Calculations on the Mg_{Si}–Sn_{Si} complex in alpha-quartz SiO2 (net spin moment: 0 μB for charge 0, 1 μB for charge -1) with r2SCAN + one-dimensional multiphonon theory with HSE06 coupling (remark: it has rearranged away from the named sites; a lower electronic state was found; one vibration describes it poorly; such values missed their lab check badly, and real capture can be far faster) yield a direct multiphonon-emission cross section for conduction-band electron capture at 300 K, q = 0 of 1.8e-16 cm².
With r2SCAN+rVV10, we obtain for an F atom (in C4F4; bonded to C, and to Mo of the surface; one of 2 alike) of reacted hexafluorobutadiene (split into C4F4 (on Mo) and 2 × F (on Mo)) on clean Mo(110) surface (at a coverage of 0.89/nm²) (remark: other products may be lower) an internuclear distance of the fluorine-carbon bond of 1.51 Å, an adsorbate–surface F–Mo bond length of 2.24 Å and a height above the topmost non-hydrogen atom of the adsorbate-free surface of 2.2 Å.
With optB88-vdW//r2SCAN+rVV10, we obtain for the reaction HfCp(NMe2)3 → Hf(C5H5)(NMe2)2* + NMe2* (HfCp(NMe2)3 = (cyclopentadienyl)tris(dimethylamido)hafnium) at a full inhibitor layer of butylamine (bound by BuNH2 → C4H10N* + ½ H2; 6.1 per nm²), less one molecule per cell, on clean Cu(111) surface (in-plane cell area 1.48 nm²) (remark: not checked against measurements; a surface atom is drawn up, over an unknown barrier; from a constrained structure, not a true saddle; its electronic state is in doubt) a saddle-point energy relative to the isolated reactants of 3.55 eV, an activation barrier from the adsorbed state of 4.33 eV and an inhibitor-induced shift in transition-state energy (inhibited minus uninhibited surface, each at its best site) of 3.95 eV.
With DD-PBE0, we obtain for N_O in amorphous In-Ga-Zn-O (In:Ga:Zn = 1:4:1) (remark: a learned potential made the glass; not checked against measurements, and a related check on crystals missed) a standard deviation of the ε(+1/-1) transition level across defect sites of 0.27 eV and a standard deviation of ε(+1/-1) − E_VBM across sites of 0.19 eV.
Calculations on the Zn–F bond in gas-phase ZnF with ωB97M-V//ωB97X-D3(BJ) (remark: not checked against measurements) yield an energy required to break the bond at T = 0 K of 2.89 eV.
Calculations on the point defect C_{Ga} in zinc-blende GaP (1E20 defects/cm3 of charge -1, C relaxes away from the ideal site, phonon scattering by carriers not included) with r2SCAN + T-matrix and Boltzmann transport (remark: this method missed its lab check on dopants that give free carriers; the defect's scattering is probably a little low) yield a lattice contribution to thermal conductivity at 300 K including boundary scattering with Lb = 20 nm of 5.89 W/(m K), a lattice contribution to thermal conductivity at 300 K including boundary scattering with Lb = 100 nm of 12.1 W/(m K) and a lattice contribution to thermal conductivity at 300 K including boundary scattering with Lb = 1000 nm of 23.4 W/(m K).
Calculations on Si-doped polar orthorhombic ZrO2 (Pca2₁) with Si on 6.25% of cation sites ((001) film, -2% biaxial strain, Zr30Si2O64 SQS cell, homogeneous polarization switching via the tetragonal phase) with r2SCAN+rVV10 yield a transition-state cell volume normalized per cation site of 32.92 Å3 and a calculated E_gap (at the transition state) of 4.39 eV.
With DD-r2SCAN, we obtain for the point defect Ir_{i} in diamond cubic Si (Fd-3m) (net spin moment: 0 μB for charge +1, 1 μB for charge 0) (remark: the spin is unsure; such barriers missed their lab check, and real ones can be far lower) a Marcus-theory energy barrier to electron capture, initial charge +1 of 1.67 eV and a Marcus barrier height for hole trapping at the defect with charge 0 of 0.06 eV.
With r2SCAN+rVV10, we obtain for a surface Ru atom (bonded to 9 Ru, and to S of the adsorbate; 1.2 Å below the adsorbate-free surface's top heavy atom) beside intact adsorbed MeSH on Ru(0001)-(2×2) with 0.25 ML of O in hcp sites (at a coverage of 0.99/nm²) a shortest Ru-Ru bond distance of 2.59 Å, a max. Ru-Ru bond distance of 2.72 Å and a surface–adsorbate Ru–S bond length of 2.39 Å.
With r2SCAN+rVV10, we obtain for the reaction SiH3* + H* → SiH2* + H2(g) (elimination from an adsorbed fragment; the group's H leaves with the other site's H) at two neighbouring top atoms (C-SiH3 and C-H) on 4H-SiC(000-1) with all other surface sites terminated by H (A_cell = 0.98 nm²) (remark: its k-points omit Γ, so the gap may be too wide) an E_HOMO − E_vac of the slab before the reaction step of -4.56 eV, an energy of the slab's lowest unoccupied state relative to the vacuum level before reaction of -1.32 eV and a top of the slab's occupied states referenced to vacuum after the step once any gaseous product has left of -4.54 eV.
Calculations on CH3N(C)CH2CH(CH2)O adsorbed on Ni(111) with RPBE//rev-vdW-DF2 (remark: the same calculation in rev-vdW-DF2 missed its lab check) yield a formation energy w.r.t. CH4(g) + NH3(g) + H2O(g) + H2(g) of 7.71 eV.
Calculations on C2H4 adsorbed on CoSi(100) exposing both Co and Si atoms with rev-vdW-DF2 (remark: this method missed its lab check on binding energies) yield a harmonic Gibbs free energy of adsorption at 10 Pa and 200 °C of -0.12 eV, a harmonic Gibbs free energy of adsorption at 10 Pa and 300 °C of 0.12 eV and a harmonic Gibbs free energy of adsorption at 10 Pa and 400 °C of 0.36 eV.
With ωB97M-V//ωB97X-D3(BJ), we obtain for gaseous MoO2⁻ (quartet, anion of: molybdenum dioxide) (remark: the doublet is spin-contaminated, so the true gap may differ much) an electronic energy difference E(doublet) − E(quartet) of 0.41 eV.
Calculations on gaseous IrClBr2⁻ (anion of: dibromochloroiridium) with ωB97M-V//ωB97X-D3(BJ) (remark: a ground state's spin is unsure) yield a GS spin multiplicity of 2.
With r2SCAN+rVV10, we obtain for pseudomorphic Os/TaC(100) with a clean substrate surface (3 monolayers) a Φ of 4.65 eV, a shortest distance between the first layer and substrate C atoms of 2.01 Å, a Bader charge per atom in the first layer of -0.21 e, a surface-layer spin moment per atom, magnitude, from Hirshfeld analysis of 0.15 μ_B and a d-band center of the top layer relative to the Fermi level of -1.82 eV.
With DD-PBE0, we obtain for the N_O defect in a-In-Ga-O (In/Ga = 1/2) (at EF = E_CBM, against ½N2 and ½O2) (remark: a learned potential made the glass; not checked against measurements, and a related check on crystals missed; a single hole may be bound too weakly) a site-to-site standard deviation of the formation energy in charge state 0 of 0.34 eV.
Calculations on the reaction Ir(acac)* → Ir* + acac* on Si-terminated IrSi(011) (axes b < a < c) (acac: acetylacetonate) with harmonic transition-state theory on RPBE//rev-vdW-DF2 (remark: the barrier may be too low, as DFT didn't follow the whole path) yield a log10 kf(200 °C) in s⁻¹ of 4.5, a log10 kf(300 °C) in s⁻¹ of 6.0, a log10 kf(400 °C) in s⁻¹ of 7.0 and a log10 of the reverse rate constant in s⁻¹ at 300 °C, per site at unit coverages of 12.2.
Calculations on the point defect Br_{Se} in orthorhombic GeSe (each chemical potential set to the energy per atom of the pure element) with HSE06 (remark: not checked against measurements) yield an E_form (EF at midgap) of 0.36 eV, a defect charge state q (EF at midgap) of 1 e, a formation energy (charge +1, Fermi level at VBM) of -0.33 eV and a formation energy (charge -1, Fermi level at VBM) of 2.21 eV.
Calculations on an In atom (neighbours O at 2.09, 2.13, 2.30 and 2.34 Å; H at 1.74 Å; nearest metal Ga at 3.07 Å; 1.74 Å from the defect) at interstitial H (charge -1; as H on metal; nearest metals In at 1.7 Å, Ga at 2.9 Å, In at 3.0 Å, In at 3.4 Å and In at 3.4 Å) in amorphous In-Ga-Zn oxide (In:Ga:Zn = 3:1:2) with LAK ΔSCF on r2SCAN geometries (remark: not checked against measurements; a learned potential made the glass; usually not the lowest form at this charge; without the cell's charged background, about 0.2 eV higher per unit of positive charge) yield an In 3d core-level shift (CLS) from the mean In binding energy in the pristine film of -0.04 eV.
With r²SCAN, we obtain for a Zn atom (bonded to 4 O; 3.42 Å from the defect) at an O vacancy (charge 0; the missing O was bonded to 2 Ga and 1 Zn; nearest metals Ga at 1.4 Å, Ga at 1.4 Å, Zn at 2.1 Å, In at 3.1 Å and Zn at 3.2 Å) in a-In–Ga–Zn–O with cation ratio In:Ga:Zn = 1:1:2 (remark: not checked against measurements; a learned potential made the glass; with the core hole its sign may differ) an initial-state Zn 1s binding energy relative to the average for zinc in the defect-free film of -0.04 eV and an initial-state Zn 1s core-level binding energy shift relative to the same atom in the defect-free structure of -0.02 eV.
Calculations on an extra Li atom in amorphous Sc2O3 (charge +1, mean over cells) with PBEsol on r2SCAN geometries (remark: not checked against measurements; a learned potential made the glass) yield a diffusion barrier for 10 Å of travel starting at the global-minimum site of 1.18 eV.
With ωB97X-D3(BJ), we obtain for gaseous GeCl2(NH2)⁻ (singlet, anion of: amidodichlorogermanium) a zero-point vibrational energy of 0.748 eV, a lowest normal-mode frequency (harmonic) of 107 cm⁻¹ and a highest normal-mode frequency (harmonic) of 3604 cm⁻¹.
Calculations on a surface Ir atom (bonded to 9 Ir, and to Ti of the adsorbate; 0.1 Å above the adsorbate-free surface's top heavy atom; one of 3 alike) beside the adsorbed product of the step TiCl3* → TiCl2* + Cl* (earlier: TiCl4 dissociates at its bond to Cl) on bare Ir(111) (coverage 0.98 per nm²) with r2SCAN on r2SCAN+rVV10 geometries (remark: the product may have lower forms) yield an Ir Bader charge (ground state) of -0.35 e and a Bader charge on Ir in the core-hole state, including the charge of the hole of -0.47 e.
With r2SCAN with semicore states, we obtain for an O atom (bonded to 1 Ga and 3 Zn at 1.85 to 2.02 Å) in gallium zinc oxide (amorphous, 1 Ga per 2 Zn) (melt-quench model no. 1, without defects) (remark: such values missed their lab check; a learned potential made the glass) a ¹⁷O quadrupole coupling C_Q (eQV_zz/h) of 1.97 MHz.
Calculations on SiFCH3* dissociation to SiCH3* + F* over the hexagonal MoSi2(10-11) surface with Si termination with rev-vdW-DF2 (remark: not checked against measurements) yield a reaction energy relative to isolated adsorbed species, without coadsorbate interactions of -0.13 eV.
Calculations on near-interfacial V_O in an amorphous HfO2/InGaZnO4 bilayer, both layers amorphous (1.1 Å into the amorphous HfO2 from interface 1, total charge +2, reaction: H in the O vacancy + H on a nearby anion → the vacancy + H2) with r²SCAN (remark: one path at one site in one model; only H's modes are counted; not checked against measurements) yield a ZPE(TS) − ZPE(initial state), H isotope of -0.089 eV, a ΔE_ZPE‡ (forward, D) of -0.063 eV, a zero-point energy correction to the reverse barrier for hydrogen of -0.050 eV, a zero-point energy correction to the reverse barrier for deuterium of -0.036 eV, a reaction ZPE change, products minus reactants, with ¹H of -0.039 eV and a zero-point energy contribution to ΔE of reaction, with deuterium of -0.027 eV.
Calculations on the point defect Pt_{Ge} in zinc-blende GeSi (F-43m) (ordered structure, neutral defects at 1 × 10²⁰ cm⁻³, 300 K, RTA) with r2SCAN + T-matrix and Boltzmann transport (remark: this method missed its lab check; rough, as its electronic state depends on the k-points; the real, disordered material conducts heat much less well; rough, as an atom is too loosely held to be harmonic) yield a phonon frequency f_50 at 50% of the accumulated κph of 3.4 THz and a mean free path below which phonons carry 50% of the heat of 30 nm.
With HSE06 on r2SCAN geometries, we obtain for an O atom (neighbours Ga at 1.95 Å (which has 4 O), Zn at 1.99 Å (4 O), In at 2.22 Å (4 O), In at 2.27 Å (6 O); 2.79 Å from the defect) at an O vacancy (charge +1; the missing O was bonded to 4 In; nearest metals In at 1.8 Å, In at 2.1 Å, In at 2.2 Å, In at 2.6 Å and In at 3.6 Å) in a-In–Ga–Zn–O with cation ratio In:Ga:Zn = 4:1:1 (remark: a learned potential made the glass; this form is never the stable one in HSE06) a local s spin magnetization inside the PAW sphere of 0.007 electrons and a p-projected spin density integrated over the atomic PAW sphere of 0.066 electrons.
Calculations on an O atom (bonded to 3 Ga; 3.63 Å from the defect) at an O vacancy holding two H (charge +2; as one H on metal and a hydroxyl; the missing O was bonded to 3 Ga; nearest metals Ga at 1.8 Å, Ga at 1.9 Å, Ga at 2.4 Å, Ga at 3.1 Å and Ga at 3.5 Å) in amorphous Ga2O3 with HSE06 on r2SCAN geometries (remark: such values missed their lab check; a learned potential made the glass) yield a ¹⁷O quadrupole coupling C_Q (eQV_zz/h) of 4.84 MHz.
Calculations on a Ga atom (bonded to 4 O; 2.75 Å from the defect) at interstitial H (charge -1; as a hydroxyl; nearest metals Ga at 2.4 Å, In at 2.6 Å, Ga at 2.7 Å, Zn at 2.8 Å and In at 3.3 Å) in amorphous InGaZnO4 with LAK on r2SCAN geometries (remark: such values missed their lab check; a learned potential made the glass; it may ionize in a larger cell; metals trap two of the electrons, and in HSE06 such forms are almost never as stable as charge +1) yield a nuclear quadrupole coupling constant C_Q of ⁷¹Ga of -16.3 MHz.
With HSE06 on r2SCAN geometries, we obtain for an O vacancy holding one H (charge 0; as H on metal; the missing O was bonded to 3 Ga; nearest metals Ga at 1.7 Å, Ga at 1.8 Å, Ga at 2.4 Å, Ga at 3.4 Å and Ga at 3.7 Å) in amorphous Ga-Zn oxide (Ga:Zn = 5:1) (remark: not checked against measurements; a learned potential made the glass; this form is never the stable one in HSE06) a standard deviation of the full EPR spectrum due to In, Ga and H hyperfine splittings of 52.8 mT, an RMS field spread σB of the whole In, Ga and H EPR hyperfine pattern about its center of gravity (largest single-nucleus contribution excluded) of 24.1 mT and a spin delocalization (participation ratio, fraction of the ~170-atom cell) of 0.040.
Calculations on the reaction N-[C3H7Cl2Si]* + Hf(NMe2)4 → N-Hf(NMe2)3* + [C3H7Cl2Si]NMe2 (Hf(NMe2)4 = tetrakis(dimethylamido)hafnium) at a full inhibitor layer of trichloro(propyl)silane (bound by Si(nPr)Cl3 + H* → SiC3H7Cl2* + HCl; 2.6 per nm²), less one molecule per cell, on amorphous Si3N4 surface with 4.3 NH2 nm⁻² and 4.3 NH nm⁻² (1.16 nm² supercell, gas pressure 10 Pa) with transition-state theory on rev-vdW-DF2//r2SCAN+rVV10 (remark: not checked against measurements; a higher saddle may lie on the way; from a constrained structure, not a true saddle; its edge-sharing tetrahedra may be unusually reactive; one patch of a glass that a learned potential made; the separated products may be too high; the slab has a lower form; with estimated vibrations) yield a log₁₀ of the net reaction rate per surface site (s⁻¹) at 150 °C, side reactions ignored of -36.6, a log₁₀ of the net reaction rate per surface site (s⁻¹) at 250 °C, side reactions ignored of -30.9 and a log₁₀ of the net reaction rate per surface site (s⁻¹) at 350 °C, side reactions ignored of -27.0.